DFT results

crystal	symmetry	method	remark	result
Zr2HfGeO8	I-4	PET-OMAD-S (machine-learned potential)	-	compression modulus 209 GPa
monoclinic Ca₂N₂H	C2/c	r²SCAN	without LO-TO splitting	highest phonon wavenumber at q = 0 (without LO–TO splitting) 1275 cm^-1